Computed values

adsorbate-free Cu(110) surface, ordered monolayer of the thiol C10H5F17S (R-SH → RS* + ½ H2, R = 1H,1H,2H,2H-perfluorodecyl), 3.72 molecules per square nanometre, with 2 in the computational cell / r²SCAN+rVV10 on rev-vdW-DF2 geometries (remark: not checked against measurements) / work function of the uncoated surface 4.56 eV
bare Al(111), ordered monolayer of the phosphonic acid C6H7O3P (R-PO(OH)2 → RPO3H* + ½ H2, R = phenyl), 4.15 molecules per nm², 2 per cell / optB88-vdW on rev-vdW-DF2 geometries (remark: not checked against measurements; noisy by about 0.05 eV) / work function of the uncoated surface 4.21 eV